## LaPt (Pnma, #62)
r²SCAN results
enthalpy of formation: -1.28 eV/atom
measured: LaPt (Cmcm): formation enthalpy -1.03 eV/atom (298 K, high temperature calorimetry)